Computed values

Al7P2Sb5 [R3m]
functional: PET-MAD-S 1.6+D3(BJ) (machine-learned potential)
lowest zone-center optical phonon frequency (negative if imaginary): 32.74 cm-1
lattice thermal conductivity at 300 K, averaged over x, y and z: 22.05 W/m·K
lattice thermal conductivity perpendicular to the c axis at 300 K: 24.10 W/m·K
lattice thermal conductivity in the c direction at 300 K: 17.96 W/m·K
κl,avg (300 K, no isotope scattering): 22.34 W/m·K

InGa6P7 [R3m]
functional: HSE06 hybrid DFT
calculated energy band gap: 1.97 eV

CsCdCl₂Br [P4/mmm]
functional: HSE06 hybrid DFT
calculated energy band gap: 2.55 eV

LaTiP2 [R-3m]
functional: DFT-LDA
remark: doubtful: it includes the strain energy of another functional's geometry
ΔEf: -1.29 eV atom⁻¹

K₃Ag₃As₂ [R-3m]
functional: DFT (PBEsol)
remark: doubtful
one-third of the trace of the high-frequency dielectric tensor: 8.638
orientationally averaged refractive index in the long-wavelength limit: 2.939

IrRh₅Ni₃ [P31m]
functional: DFT-LDA
remark: doubtful: the smearing may have much effect on the result
maximum site-projected spin moment: 0.000 μB

Al₆N₂PAs₃ [P3m1]
functional: SOGGA11-X
calculated direct gap Eg,dir: 1.683 eV

Mg₃HfTi₂Ir₃Al₃ [Imm2]
functional: DFT-LDA
remark: doubtful: it includes the strain energy of another functional's geometry
ΔEf: -0.67 eV atom⁻¹